First-principles data

Task: estimate the r²SCAN result for the Zr-Co-Ni compound Zr6CoNi in Amm2.
Answer: Fermi-level DOS projected onto Zr 4d orbitals (per eV per Zr atom) 0.93, Fermi-level DOS projected onto Co 3d orbitals (per eV per Co atom) 0.49 and Fermi-level DOS projected onto Ni 3d orbitals (per eV per Ni atom) 0.34

Q: What does r²SCAN give for barium lanthanum platinum oxide (Ba2LaPtO6) in Fm-3m?
A: The Fermi-level DOS projected onto Ba 5d orbitals (per eV per Ba atom) is 0.10, the Fermi-level DOS projected onto La 5d orbitals (per eV per La atom) is 0.045, the Fermi-level DOS projected onto La 4f orbitals (per eV per La atom) is 0.054, the Fermi-level DOS projected onto Pt 5d orbitals (per eV per Pt atom) is 1.93 and the Fermi-level DOS projected onto O 2p orbitals (per eV per O atom) is 0.43.

Q: What does r²SCAN give for Hf2BTe in R-3m?
A: The Fermi-level DOS projected onto Hf 5d orbitals (per eV per Hf atom) is 0.57, the Fermi-level DOS projected onto B 2p orbitals (per eV per B atom) is 0.15, the Fermi-level DOS projected onto Te 5s orbitals (per eV per Te atom) is 0.008 and the Fermi-level DOS projected onto Te 5p orbitals (per eV per Te atom) is 0.17.

Q: What does r²SCAN give for zirconium nickel arsenide (Zr4Ni3As8) in P-4m2?
A: The Fermi-level DOS projected onto Zr 4d orbitals (per eV per Zr atom) is 0.33, the Fermi-level DOS projected onto Ni 3d orbitals (per eV per Ni atom) is 0.34, the Fermi-level DOS projected onto As 4s orbitals (per eV per As atom) is 0.027 and the Fermi-level DOS projected onto As 4p orbitals (per eV per As atom) is 0.18.